Simulation summary

When orthorhombic HgCu5 [Amm2] is calculated with RPA@r2SCAN, the energy relative to the P-62m structure is 19.51 meV/atom.
We ran DFT-LDA on orthorhombic CoNiAs [Pnma] (remark: doubtful: it includes the strain energy of another functional's geometry) and found that its energy relative to the P-62m structure is -58.10 meV/atom.
We ran RPA@r2SCAN on AgZn5 [F-43m] and found that its energy relative to the P-62m structure is 87.99 meV/atom.